With r2SCAN, we obtain for Cr5MnSi2 (P-4m2) an interband ε2 (3 eV) of 22 and an interband ε2 (5 eV) of 10.